Computed values

With DFT-r2SCAN, we obtain for Li₆CuB₄O₁₀ in #1 a Pugh ratio (K/G) of 1.63, a longitudinal sound velocity of 6.60 km/s, a transverse sound velocity of 3.84 km/s, an average sound speed v_avg of 4.26 km/s, a ΘD of 603 K and a κph,min of 1.8 W/(m K).
With r2SCAN+U, we obtain for Cu2NiF9 in C2 a Pugh ratio (K/G) of 1.41, a longitudinal sound velocity of 5.86 km/s, a transverse sound velocity of 3.54 km/s, an average sound speed v_avg of 3.92 km/s, a ΘD of 496 K and a κph,min of 1.3 W/(m K).